Task: estimate the HSE06 result for a substitutional nitrogen impurity (N_O) in an amorphous oxide of Ga and Zn in the atomic ratio 5:1 (on a threefold-coordinated O site with Ga neighbors at 1.83, 1.84 and 1.92 Å in the pristine host) (remark: a learned potential made the glass; not checked against measurements, and a related check on crystals missed; a single hole may be bound too weakly; one site in one model).
Answer: (+/0) CTL below the CBM 1.99 eV, (0/-) CTL below the CBM 2.02 eV, (+/0) CTL above the VBM 1.38 eV and (0/-) CTL above the VBM 1.35 eV

Task: estimate the HISS result for N on O's site in amorphous InGaZnO4 (cooled at 3 K/ps) (at an O site originally bonded to Ga at 1.84 Å, Ga at 1.86 Å, In at 2.20 Å) (remark: a learned potential made the glass; not checked against measurements, and a related check on crystals missed; a single hole may be bound too weakly; one site in one model).
Answer: (0/-) CTL below the CBM 1.43 eV and (0/-) CTL above the VBM 2.23 eV

Q: What does r²SCAN give for a-InGaZnO (In:Ga:Zn = 10:1:1) with one O atom replaced by F (averaged over sites) (remark: a learned potential made the glass; not checked against measurements; some sites trap no further electrons; some of its traps are shallow in r2SCAN, and may ionise in a larger cell)?
A: The (+/-) CTL below the CBM is -1.24 eV.

Q: What does HSE06 give for a substitutional nitrogen impurity (N_O) in an amorphous oxide of In and Ga in the atomic ratio 2:1 (at the oxygen site with four indium nearest neighbours at 2.12, 2.15, 2.24 and 2.26 Å prior to defect formation) (remark: a learned potential made the glass; not checked against measurements, and a related check on crystals missed; the RPA puts such levels lower in energy; one site in one model)?
A: The (+/-) CTL below the CBM is 0.35 eV.

Q: What does r²SCAN give for N on O's site in amorphous In-Ga-Zn oxide (In:Ga:Zn = 1:3:2) (at an O site originally bonded to Ga at 1.86 Å, Ga at 1.87 Å, Ga at 2.19 Å, In at 2.30 Å) (remark: a learned potential made the glass; not checked against measurements, and a related check on crystals missed; a single hole may be bound too weakly; one site in one model)?
A: The (0/-) CTL below the CBM is 0.97 eV and the (0/-) CTL above the VBM is 0.65 eV.

Task: estimate the HSE06 result for a-InGaZnO (In:Ga:Zn = 3:2:1) with one O atom replaced by F (original local environment of the O site: 1 Ga at 1.88 Å, 1 Zn at 1.98 Å, 2 In at 2.36 and 2.58 Å) (remark: a learned potential made the glass; not checked against measurements; one site in one model; includes a lasting rearrangement of the glass).
Answer: (+/-) CTL below the CBM -0.60 eV

Q: What does HSE06 give for the self-trapped-hole peroxide state (q = +2) in a-In-Ga-Zn-O with In:Ga:Zn = 1:4:1 (on atoms up to a few Å from a valence-band-edge O atom initially bound to Ga at 1.82 and 1.91 Å and to In at 2.10 Å) (remark: a learned potential made the glass; not checked against measurements, and a related check on crystals missed; one site in one model; includes a lasting rearrangement of the glass)?
A: The (2+/0) CTL below the CBM is 1.95 eV and the (2+/0) CTL above the VBM is 1.07 eV.

Task: estimate the HSE06 (relaxed in HSE06) result for an interstitial O2 molecule in amorphous In-Ga-Zn oxide (In:Ga:Zn = 3:1:2) (at a site beside a void where it rests at charge 0 as a triplet O2 molecule, with O bonded to no metal, and O bonded to no metal) (remark: a learned potential made the glass; not checked against measurements, and a related check on crystals missed; one site in one model).
Answer: (0/-) CTL below the CBM -0.05 eV

Task: estimate the DD-PBE0 result for O_i defect in amorphous Ga-Zn oxide, cation ratio Ga:Zn = 1:2 (at a site where it rests at charge 0 as a peroxide ion, with O bonded to Zn at 1.97 Å, Ga at 2.21 Å, Zn at 2.24 Å, and O bonded to Zn at 1.93 Å, Zn at 2.00 Å) (remark: a learned potential made the glass; not checked against measurements, and a related check on crystals missed; a single hole may be bound too weakly; one site in one model; includes a lasting rearrangement of the glass).
Answer: (-/2-) CTL below the CBM 2.06 eV and (-/2-) CTL above the VBM 1.91 eV

Q: What does HSE06 give for H_i defect in amorphous In-Ga oxide, cation ratio In:Ga = 1:1 (averaged over sites) (remark: a learned potential made the glass; not checked against measurements; the RPA puts such levels lower in energy)?
A: The Ec − E(+1/-1) (q = -1: hydride only) is -0.96 eV.

Q: What does r²SCAN give for interstitial O in amorphous In-Zn oxide (In:Zn = 2:1) (at a site where it rests at charge 0 as a peroxide ion, with O bonded to In at 2.26 Å, In at 2.31 Å, In at 2.34 Å, and O bonded to In at 2.22 Å, In at 2.33 Å, Zn at 2.47 Å) (remark: a learned potential made the glass; not checked against measurements, and a related check on crystals missed; the RPA puts such levels lower in energy; one site in one model)?
A: The (0/2-) CTL below the CBM is 0.49 eV.

Task: estimate the HSE06 result for O_i in amorphous Ga2O3 (where at net charge 0 the defect is a peroxide dumbbell, its two O ends bound to Ga at 1.93/1.96 Å and 2.03/2.12 Å respectively) (remark: a learned potential made the glass; not checked against measurements, and a related check on crystals missed; a single hole may be bound too weakly; one site in one model; a lower form of another sort isn't counted).
Answer: (0/-) CTL below the CBM 1.23 eV, (-/2-) CTL below the CBM 2.31 eV, (0/-) CTL above the VBM 2.21 eV and (-/2-) CTL above the VBM 1.13 eV

Task: estimate the DD-PBE0 result for F on O's site in amorphous In-Ga-Zn oxide (In:Ga:Zn = 2:1:2) (at an O site originally bonded to Zn at 2.01 Å, In at 2.08 Å, In at 2.19 Å, In at 2.24 Å) (remark: a learned potential made the glass; not checked against measurements; one site in one model; the ion has left its site, so it's more like an interstitial near a neutral vacancy).
Answer: (+/-) CTL below the CBM -0.17 eV

Q: What does HISS give for H_i defect in amorphous Ga-Zn oxide, cation ratio Ga:Zn = 1:1 (162-atom supercell, sample 1) (remark: a learned potential made the glass; not checked against measurements)?
A: The Ec − E(+1/-1) between the ground-state sites of the two charge states (q = -1: hydride only) is 0.31 eV and the depth of the thermodynamic transition level ε(+1/-1) below the CBM, using the most stable site for each charge is 0.31 eV.

Q: What does DD-PBE0 give for interstitial O in amorphous In-Ga-Zn oxide (In:Ga:Zn = 2:3:1) (at a site where it rests at charge 0 as a peroxide ion, with O bonded to Ga at 1.94 Å, In at 2.25 Å, Ga at 2.29 Å, and O bonded to In at 2.21 Å, In at 2.35 Å) (remark: a learned potential made the glass; not checked against measurements, and a related check on crystals missed; a single hole may be bound too weakly; one site in one model; a lower form of another sort isn't counted)?
A: The (0/-) CTL below the CBM is 0.90 eV, the (-/2-) CTL below the CBM is 2.05 eV, the (0/-) CTL above the VBM is 2.62 eV and the (-/2-) CTL above the VBM is 1.47 eV.

Task: estimate the r²SCAN result for H_i defect in amorphous Ga-Zn oxide, cation ratio Ga:Zn = 2:1 (averaged over sites) (remark: a learned potential made the glass; not checked against measurements; the RPA puts such levels lower in energy).
Answer: (+/-) CTL below the CBM -0.40 eV, energy separation EC − ET for the +1/-1 transition, each charge state having made any downhill hop -0.41 eV and Ec − E(+1/-1) (q = -1: hydride only) -0.50 eV

Task: estimate the HSE06 result for oxygen vacancy in amorphous indium–gallium–zinc oxide (In:Ga:Zn atomic ratio 4:2:3) (average of 3 O sites with 1 In, 1 Ga and 1 Zn as nearest neighbors) (remark: a learned potential made the glass; not checked against measurements; the RPA puts such levels lower in energy; leaves out sites that trap nothing; some of its traps are shallow in r2SCAN, and may ionise in a larger cell).
Answer: (2+/0) CTL below the CBM 0.23 eV

Q: What does HISS give for an O vacancy in amorphous In-Ga-Zn oxide (In:Ga:Zn = 5:1:6) (mean over samples) (remark: a learned potential made the glass; not checked against measurements; some of its traps are shallow in r2SCAN, and may ionise in a larger cell)?
A: The depth of the thermodynamic transition level ε(+2/0) below the CBM, using the most stable site for each charge is -0.12 eV.

Q: What does HSE06 give for interstitial O in amorphous In-Zn oxide (In:Zn = 1:3) (at a site where it rests at charge 0 as a peroxide ion, with O bonded to Zn at 1.98 Å, Zn at 2.04 Å, Zn at 2.42 Å, and O bonded to Zn at 1.98 Å, Zn at 2.04 Å) (remark: a learned potential made the glass; not checked against measurements, and a related check on crystals missed; the RPA puts such levels lower in energy; one site in one model)?
A: The (0/2-) CTL below the CBM is 0.35 eV.

Q: What does HISS give for a-InGaZnO (In:Ga:Zn = 3:1:1) with one O atom replaced by Cl (at an O position whose bonds measured 1.85 and 1.95 Å to Ga and 2.16 Å to In before the defect was introduced) (remark: a learned potential made the glass; not checked against measurements; one site in one model)?
A: The (+/-) CTL below the CBM is -1.41 eV.

Q: What does rev-vdW-DF2 give for C on B's site beside P on N's site in free-standing monolayer h-BN (remark: the conduction band edge is a weakly bound state; such values missed their lab check)?
A: The (+/0) CTL below the CBM is 2.58 eV and the (0/-) CTL below the CBM is -0.07 eV.

Task: estimate the DD-PBE0 result for O interstitial in 1:1:4 (In:Ga:Zn) amorphous In-Ga-Zn oxide (averaged over sites) (remark: a learned potential made the glass; not checked against measurements, and a related check on crystals missed).
Answer: (0/2-) CTL below the CBM 1.42 eV and (0/2-) CTL above the VBM 1.86 eV

Task: estimate the r²SCAN result for interstitial H in amorphous In-Zn oxide (In:Zn = 1:2) (156-atom sample no. 5) (remark: a learned potential made the glass; not checked against measurements; the RPA puts such levels lower in energy; the trap may ionise in a larger cell).
Answer: depth of the thermodynamic transition level ε(+1/-1) below the CBM, using the most stable site for each charge -0.96 eV

Task: estimate the HSE06 result for O_i defect in amorphous In-Ga oxide, cation ratio In:Ga = 1:2 (peroxo site, q = 0 geometry: d(O–Ga) = 1.95 Å, d(O–In) = 2.36 Å, d(O′–Ga) = 1.91 Å, d(O′–In) = 2.17 Å) (remark: a learned potential made the glass; not checked against measurements, and a related check on crystals missed; a single hole may be bound too weakly; one site in one model; includes a lasting rearrangement of the glass).
Answer: (0/-) CTL below the CBM 1.19 eV, (-/2-) CTL below the CBM 1.51 eV, (0/-) CTL above the VBM 1.61 eV and (-/2-) CTL above the VBM 1.29 eV